Simulation summary

r2SCAN predicts that P-doped SnO₂ (P42/mnm, 2.08% of Sn sites substituted, 5.7×10²⁰ cm⁻³) (periodic array of neutral dopants, at the undoped r2SCAN lattice, no spin-orbit coupling) (remark: the same calculation in HSE06 missed its lab check) has an electron optical mass parallel to c for the rigid-band host at equal carrier concentration of 0.303 m₀ and a conductivity effective mass perpendicular to c (pristine host, rigid-band model, same electron density) of 0.369 m₀.
r2SCAN predicts that Os diffusing by the vacancy mechanism in NiAl in Pm3̄m (starting from Os on Al's site and a vacancy of Al, whose lowest pair has Os moved to Ni's site) (remark: this method missed its lab check; a lower, disordered structure isn't counted; an upper bound) has an activation energy of diffusion at a fixed vacancy concentration of 1.88 eV.
rev-vdW-DF2 predicts that the band of the O-H stretch of weakly hydrogen-bonded OH bonded to Si (the lower in wavenumber of 2 such; 3 modes per cell) at the reacting site before the step O-H* + Hf(OMe)4 → O-Hf(OMe)3* + MeOH on α-cristobalite SiO2(101) with 4.9 single silanols per nm² (1.6 nm² cell) has an average length of the stretching bonds of 0.981 Å.
rev-vdW-DF2 on r²SCAN+rVV10 geometries gives the reaction Si-O + HBr → Si-Br + H-O of one molecule with one Si-O bond in amorphous Hf2Si2O5N2 (at one 1.61 Å bond picked for a low transition state, with the attacked Si bonded to 3 O and 1 N, and the leaving O to 2 Si at an angle of 176° to the bond) (remark: the same calculation in r2SCAN+rVV10 missed its lab check on reaction energies; a learned potential made the glass; other bonds change too; the search is unsure in glasses with a metal; the attacked bond doesn't fully break) a net reaction energy E_rxn (reference: molecule in vacuum and empty glass matrix, negative values favorable) of 1.01 eV.
LAK on r²SCAN geometries gives a Zn atom (bonded to 4 O; 3.42 Å from the defect) at an O vacancy with one H 2.6 Å away (charge -1; as H on metal; the missing O was bonded to 2 In and 1 Zn; the metals nearest to the vacant site are In at 1.5 Å, In at 1.9 Å, Zn at 3.3 Å, Zn at 3.4 Å and Zn at 3.5 Å) in low-density non-crystalline InGaZnO₄ (mass density 5.53 g/cm³) (remark: such values missed their lab check; a learned potential made the glass; the structure isn't a minimum in HSE06; metals trap two of the electrons, and in HSE06 such forms are almost never as stable as charge +1) a ⁶⁷Zn quadrupolar coupling constant C_Q of -14.3 MHz.
HSE06-D3//r²SCAN+rVV10 gives Zr(NMe2)4 adsorbed on GaN(0001), with OH on three in four of the top Ga atoms and H2O on the rest (coverage 0.95 per nm², intact) (remark: not checked against measurements; the slab has an unscreened polarization field; the surface is metastable, as it has a lower form; at best metastable, as a reacted form is lower in r2SCAN+rVV10) an E_ad (negative values indicate attraction to the surface) of -1.19 eV.
HSE06 gives Se-site As in free-standing 1T-SnSe₂ single layer (remark: such sites, shapes and spins missed their lab check) a total spin magnetisation (q = +2) of 1 μB, a shortest As–Se interatomic distance at charge +2 of 2.37 Å, an As Bader charge, charge state +2 of 0.11 e, a total spin magnetisation (q = +1) of 0.0 μB, a shortest As–Se interatomic distance at charge +1 of 2.38 Å and an As Bader charge, charge state +1 of 0.02 e.
DD-PBE0 on HSE06 geometries gives the In–Cu complex (In_Hf–Cuᵢ) in monoclinic HfO₂ (charge -1, spin 1/2, about C1 symmetry, nucleus: In with 7 O at 2.16 to 2.34 Å and 1 Cu at 2.58 Å, part of the defect, 2.58 Å from the atom with the most spin) (remark: this charge is never the stable one; the isotropic part lacks core polarization) an isotropic part of the ¹¹⁵In hyperfine interaction of 20.2 MHz and a b(¹¹⁵In) (A∥ = a + 2b) of -0.52 MHz.
harmonic transition-state theory on optB88-vdW//rev-vdW-DF2 predicts that the reaction TaHCp2* → TaCp2* + H* on N-terminated ε-TaN(10-11) (remark: the same calculation in rev-vdW-DF2 missed its lab check on barriers; an adsorbate's ring lies on the surface, and has nearly left its metal) has a log10(k_f/s⁻¹) at 200 °C of 8.5, a log10(k_f/s⁻¹) at 300 °C of 9.4 and a log10(k_f/s⁻¹) at 400 °C of 10.0.
r²SCAN with a full core hole predicts that an O atom (neighbours Zn at 1.96 Å (which has 4 O), Zn at 1.99 Å (4 O), In at 2.12 Å (5 O), Zn at 2.19 Å (5 O)) in a-InZnO (In:Zn = 1:5) (defect-free, quenched sample 1, rearranged to a lower form, 1 eV broadening, energy scale calibrated to ZnO's measured peak) (remark: such values missed their lab check; a learned potential made the glass) has an O K-edge onset energy (σ = 0.25 Mb) of 531.42 eV, an absorption-weighted mean photon energy ⟨E⟩ at the O K edge from 528 to 548 eV of 538.34 eV, a photon energy of the 1st of 3 absorption maxima at the oxygen K edge of 534.2 eV, an energy position of oxygen K-edge XANES peak 2 of 3 of 538.1 eV and an oxygen K-edge NEXAFS peak position (3rd peak out of 3) of 546.9 eV.
RPBE//rev-vdW-DF2 predicts that the reaction Hf(N(CH3)2)Cp(NH)* + H* → HfCp(NH)* + HN(CH3)2* on Hf/N-terminated HfN(100) (remark: a lower minimum lies just before the saddle) has an E_act vs. separately adsorbed reactants of 1.94 eV.
HISS gives Ga at the Al site near the GaN(0001) interface with Al₂O₃ on top (4.9 Å into the amorphous Al2O3 from interface 2, the N face, (000-1), of GaN against Al2O3, at a site bonded to 5 O) (remark: one site in one model; one charge is only metastable; includes a wider rearrangement of the stack; the same calculation in HSE06 missed its lab check) an E(0/-1) − E_V, with E_V of GaN of 5.77 eV.